Simulation summary

V₈Ni (space group I4/mmm) was studied in LDA (remark: doubtful: it includes the strain energy of another functional's geometry), where its E_f equals -0.05 eV/atom.
RhCo₃Al₄ (space group P4/mmm) was studied in PBEsol, where its E_f equals -0.73 eV/atom.
Within PBEsol, CoAu₃Ni₃ (space group Imm2) is found to have an E_f of 0.12 eV/atom.
InAlTe2 (space group R3m) was studied in HSE06 (remark: doubtful: it includes the strain energy of another functional's geometry), where its E_f equals -0.37 eV/atom.
Co₅PtAl₆ (space group Cmmm) was studied in PBEsol, where its E_f equals -0.67 eV/atom.
Within r²SCAN, V₂PdHgS₄ (space group P312) is found to have an E_f of -0.81 eV/atom.
Within OFR2, FeCo₂Ni₂Pt (space group Amm2) (Amm2 order with 50% unlike pairs) (remark: doubtful: it includes the strain energy of another functional's geometry) is found to have an E_f of -0.06 eV/atom.
Within PBEsol, beta-MoGe₂ is found to have an E_f of -0.24 eV/atom.